Computed values

## Ti5Ge3 (P63/mcm), Pb substituting for Ge, 1 in 12
DFT-HSE06 results
energy of substitution: 2.24 eV

## Na₂O₂Sr (P3̄m1, No. 164), Y_Sr center, on 1 of 6 sublattice sites
r2SCAN-L results
remark: doubtful: it includes the strain energy of another functional's geometry
energy of substitution: 0.03 eV

## coesite (O₂Si) (C2/c, No. 15), Ir_Si center (site 2 of 2), on 1 of 8 sublattice sites
DFT-r2SCAN results
energy of substitution: 10.20 eV

## Ga4Al2AsSb5 (P1), Sn substituting for Ga (next to 4 Sb), 1 in 12
PET-MAD-S 1.6 (machine-learned potential) results
energy of substitution: 0.65 eV

## Pt2Si (P31m), Zn substituting for Pt (11-fold site), 1 in 18
DFT-r2SCAN results
energy of substitution: 0.33 eV

## MgCdSTe (I212121), P substituting for S, 1 in 8
DFT-HSE06 results
remark: doubtful: it includes the strain energy of another functional's geometry
energy of substitution: 3.04 eV

## Co23B6 (Fm-3m), Sb substituting for Co (next to 3 B), 1 in 23
DFT-PBEsol results
energy of substitution: 2.35 eV

## Ga₆Tb (P4/nbm, No. 125), Al_Ga center (5-fold site), on 1 of 24 sublattice sites
DFT-PBEsol results
energy of substitution: 0.25 eV

## Ca2CuO3 (Immm), In substituting for Cu, 1 in 5
r2SCAN+SOC results
remark: doubtful: it includes the strain energy of another functional's geometry
energy of substitution: 0.59 eV

## CuGe₂Mg₃Sc₃ (P31m, No. 157), Ga_Ge center, on 1 of 6 sublattice sites
DFT-PBEsol results
energy of substitution: 0.58 eV

## Lu2ZnO4 (C2/m), Zr substituting for Lu (site 2 of 2), 1 in 8
MACE-MPA-0 (machine-learned potential) results
energy of substitution: 0.80 eV

## Al₃Cu₃Ni₂ (P6̄2m, No. 189), Ga_Al center, on 1 of 9 sublattice sites
DFT-PBEsol results
energy of substitution: 0.36 eV

## NiY₂Zn (Fm3̄m, No. 225), Cu_Ni center, on 1 of 8 sublattice sites
PET-OMat-S (machine-learned potential) results
energy of substitution: 0.17 eV

## CuGa₂PtY (P4/nmm, No. 129), Zr_Y center, on 1 of 6 sublattice sites
DFT-r2SCAN results
energy of substitution: 1.16 eV

## AuGa₂ (I4/mmm, No. 139), Zn_Ga center, 1-in-16 doping, with -1% equibiaxial strain parallel to (001)
PET-OMAD-S (machine-learned potential) results
energy of substitution: 0.04 eV

## Cl₂CsF₂K (I4mm, No. 107), Ba_Cs center, on 1 of 5 sublattice sites
DFT-r2SCAN results
energy of substitution: -3.99 eV

## Ca₂GaRh₄Sn₃ (C222, No. 21), Pb_Sn center (4-fold site), on 1 of 9 sublattice sites
DFT-PBEsol results
energy of substitution: 1.02 eV

## CSc₃Si (Pm3̄m, No. 221), Ge_Si center, on 1 of 8 sublattice sites
DFT-PBEsol results
energy of substitution: -0.31 eV

## InNTi₂ MAX phase, Na_In center, on 1 of 8 sublattice sites
DFT-PBEsol results
energy of substitution: 1.72 eV

## Sb4S2SeTe3 (P1), Br substituting for Se, 1 in 4
DFT (LDA) results
remark: doubtful: it includes the strain energy of another functional's geometry
energy of substitution: -0.25 eV

## Ge₅Mo₃Si₃V (Pm, No. 6), Sn_Ge center (site 1 of 5), on 1 of 10 sublattice sites
DFT-r2SCAN results
energy of substitution: 0.73 eV

## Al₂InTi₃ (P4/mmm, No. 123), substitutional vanadium impurity at the Ti site (next to 8 Al and 4 Ti), on 1 of 12 sublattice sites
DFT-PBEsol results
energy of substitution: 0.55 eV

## BaZn₅ (Cmcm, No. 63), Ca_Ba center, on 1 of 4 sublattice sites
SevenNet-l3i5 (machine-learned potential) results
energy of substitution: 0.12 eV

## Sc6SeS5 (C2/m), P substituting for S (site 2 of 3), 1 in 20
MACE-MPA-0 (machine-learned potential) results
energy of substitution: 0.39 eV

## Ba₈Bi₅Te (I4̄, No. 82), P_Bi center (site 2 of 2), on 1 of 10 sublattice sites
DFT-r2SCAN results
energy of substitution: 0.13 eV

## TeZn (P6₄22, No. 181), Au_Zn center, on 1 of 12 sublattice sites
r2SCAN+rVV10 results
remark: doubtful
energy of substitution: 1.21 eV

## In₂Ni₃Se₂ shandite, S_Se center, on 1 of 8 sublattice sites
vdW-DF-C09 results
remark: doubtful: it includes the strain energy of another functional's geometry
energy of substitution: -0.80 eV

## Cr3Ir (Pm-3n), Nb substituting for Cr, 1 in 24
DFT-HSE06 results
energy of substitution: -1.51 eV

## Zr3GeO8 (I-42m), W substituting for Ge, 1 in 4
DFT-r2SCAN results
energy of substitution: 1.10 eV

## LaPt₄Zn₆ (P6̄m2, No. 187), Mg_Zn center (11-fold site), on 1 of 18 sublattice sites
PET-OMAD-S (machine-learned potential) results
energy of substitution: -0.43 eV

## HfZr2NbN4 (P4/mmm), Bi substituting for Zr, 1 in 8
DFT-r2SCAN results
energy of substitution: 8.14 eV

## Bi₃IrO₇ (Cmcm, No. 63), Cl_O center (site 2 of 4), on 1 of 28 sublattice sites
DFT (LDA) results
remark: doubtful: it includes the strain energy of another functional's geometry
energy of substitution: 2.81 eV